Calculated properties

Within LAK, Lu5Ge3 (space group P63/mcm) (structure optimized with r2SCAN) is found to have a specific Sharvin conductance, (0001) plane of 0.225 ×10¹⁵ S/m², a specific Sharvin conductance, (10-10) plane of 0.182 ×10¹⁵ S/m², a specific Sharvin conductance, (11-20) plane of 0.183 ×10¹⁵ S/m² and a specific Sharvin conductance, (10-11) plane of 0.214 ×10¹⁵ S/m².
Ta6Ga5 (space group P63/mmc) (r2SCAN structure) was studied in DFT-PBEsol, where its specific Sharvin conductance, (0001) plane equals 0.399 ×10¹⁵ S/m², its specific Sharvin conductance, (10-10) plane equals 0.314 ×10¹⁵ S/m², its specific Sharvin conductance, (11-20) plane equals 0.316 ×10¹⁵ S/m² and its specific Sharvin conductance, (10-11) plane equals 0.385 ×10¹⁵ S/m².
D022 HfGa3 (space group I4/mmm) was studied in DFT-PBEsol (remark: not checked against measurements), where its specific Sharvin conductance, (001) plane equals 0.467 ×10¹⁵ S/m², its specific Sharvin conductance, (100) plane equals 0.532 ×10¹⁵ S/m², its specific Sharvin conductance, (110) plane equals 0.483 ×10¹⁵ S/m², its specific Sharvin conductance, (101) plane equals 0.531 ×10¹⁵ S/m², its specific Sharvin conductance, (111) plane equals 0.488 ×10¹⁵ S/m² and its orientation-averaged ballistic conductance per unit area equals 0.504 ×10¹⁵ S/m².
Within DFT-PBEsol, SnRhLa (space group P-62m) (structure optimized with r2SCAN) is found to have a specific Sharvin conductance, (0001) plane of 0.400 ×10¹⁵ S/m², a specific Sharvin conductance, (10-10) plane of 0.344 ×10¹⁵ S/m², a specific Sharvin conductance, (11-20) plane of 0.347 ×10¹⁵ S/m² and a specific Sharvin conductance, (10-11) plane of 0.375 ×10¹⁵ S/m².
HfNiP (space group Pnma) (r2SCAN structure, axes b < a < c) was studied in LAK, where its specific Sharvin conductance, (001) plane equals 0.335 ×10¹⁵ S/m², its specific Sharvin conductance, (100) plane equals 0.439 ×10¹⁵ S/m², its specific Sharvin conductance, (010) plane equals 0.297 ×10¹⁵ S/m², its specific Sharvin conductance, (110) plane equals 0.339 ×10¹⁵ S/m², its specific Sharvin conductance, (101) plane equals 0.410 ×10¹⁵ S/m² and its specific Sharvin conductance, (011) plane equals 0.310 ×10¹⁵ S/m².
Within DFT-r2SCAN, copper diselenide (CuSe2) (space group Pnnm) (at the r2SCAN equilibrium geometry, lattice constants ordered c < a < b) is found to have a specific Sharvin conductance, (001) plane of 0.525 ×10¹⁵ S/m², a specific Sharvin conductance, (100) plane of 0.613 ×10¹⁵ S/m², a specific Sharvin conductance, (010) plane of 0.456 ×10¹⁵ S/m², a specific Sharvin conductance, (110) plane of 0.587 ×10¹⁵ S/m², a specific Sharvin conductance, (101) plane of 0.555 ×10¹⁵ S/m² and a specific Sharvin conductance, (011) plane of 0.532 ×10¹⁵ S/m².
Pd3Bi (space group Pmma) (r2SCAN structure, axes c < b < a) was studied in DFT-PBEsol, where its specific Sharvin conductance, (001) plane equals 0.445 ×10¹⁵ S/m², its specific Sharvin conductance, (100) plane equals 0.336 ×10¹⁵ S/m², its specific Sharvin conductance, (010) plane equals 0.306 ×10¹⁵ S/m², its specific Sharvin conductance, (110) plane equals 0.322 ×10¹⁵ S/m², its specific Sharvin conductance, (101) plane equals 0.438 ×10¹⁵ S/m² and its specific Sharvin conductance, (011) plane equals 0.386 ×10¹⁵ S/m².
cubic Laves phase BiAu2 (structure optimized with r2SCAN) was studied in r2SCAN with spin–orbit coupling, where its specific Sharvin conductance, (001) plane equals 0.311 ×10¹⁵ S/m², its specific Sharvin conductance, (110) plane equals 0.322 ×10¹⁵ S/m² and its specific Sharvin conductance, (111) plane equals 0.319 ×10¹⁵ S/m².